DFT results

Calculations on the reaction (CH3)2NNH2* + O* → CH3N(CH2)NH2* + OH* on the Ru(0001) surface with RPBE//rev-vdW-DF2 yield a transition-state energy relative to the separately adsorbed reactants of 1.53 eV. Calculations on Al(CH3)3Cl* + MoOCl2* → Al(CH3)2Cl* + MoO(CH3)Cl2* on Mo(110) with rev-vdW-DF2 (remark: this method missed its lab check; a pose with a barely broken bond is lower; close to its periodic image, so may depend on the cell's size; a lower path, on which other bonds change too, may exist; only an estimate, as no saddle converged) yield a transition-state energy relative to the separately adsorbed reactants of 0.20 eV.